Computed values

r2SCAN+rVV10 predicts that Al-doped Ir(111)/bilayer graphene coincidence interface (a single solute atom per 0.83 nm², 13:16 in-plane cell ratio, misoriented by 13.9°, graphene strained -0.5%/-0.5%) (remark: not checked against measurements; an idealized interface, with no sites tried inside the graphene) has a min E_seg vs. substitutional solute in bulk Ir (E_seg < 0: segregation favored) of -0.46 eV.
HSE06 gives Al on Si's site next to Si on Hf's site in HfSiO4 (I41/amd) (in its lowest form at each charge) (remark: not checked against measurements) a relaxation volume at charge -2, Fermi level at the top of the valence band of 8.9 Å³ and a relaxation volume in charge state -2 with the Fermi level at the conduction band minimum of 1.0 Å³.
LAK on r2SCAN geometries gives an In atom (bonded to 5 O; 2.86 Å from the defect) at an O vacancy (charge +2; the missing O was bonded to 2 In and 1 Ga; nearest metals Ga at 2.3 Å, In at 2.5 Å, Zn at 2.6 Å, In at 2.9 Å and Zn at 3.2 Å) in amorphous InGaZnO₄ generated with a cooling rate of 3 K/ps (remark: such values missed their lab check, which had only other elements; a learned potential made the glass; includes a lasting rearrangement of the glass; the sign means little, as η is near 1) a nuclear quadrupole interaction constant C_Q(¹¹⁵In) of -103 MHz.
r2SCAN ΔSCF predicts that Pt on Ga's site in β-Ga2O3 (C2/m) (charge -1, on the Ga site with 6 O at 1.94 to 2.07 Å, atom: O with 3 Ga at 1.88 to 2.08 Å and 1 Pt at 2.07 Å, 2.1 Å from the defect) (remark: such values missed their lab check) has an O 1s binding energy shift with respect to the corresponding site in the pristine bulk of -0.04 eV, an O 1s core-level shift with respect to the site-averaged pristine bulk value of 0.06 eV, an initial-state term of ΔEB(O 1s) (defective minus perfect crystal, same site) of 0.18 eV and a ΔEB(O 1s) due to final-state effects (vs. the same site in the pristine host) of -0.22 eV.